Calculated properties

Compound	Space group	Theory	Volumetric mass density [g/cc]	Energy relative to competing phases [meV/atom]	Cohesive energy E$_{c}$ [eV/atom]	DOS at the Fermi level [per eV per atom]
Mg12Ni2Sn3	I4/mmm	r²SCAN	3.60	59	2.45	0.34